DFT results

| compound | space group | functional | DOS within ~0.4 eV of EF [states/eV per atom] | arithmetic mean of the Voigt and Reuss shear moduli [GPa] | polycrystalline Young's modulus (Hill) [GPa] | elastic stiffness c11 [GPa] | elastic stiffness c12 [GPa] | elastic stiffness c13 [GPa] |
|---|---|---|---|---|---|---|---|---|
| niobium aluminum nitride Nb3AlN2 | #194 | DFT (r2SCAN) | 0.572 | 96.61 | 252.5 | 313.9 | 168.3 | 161.9 |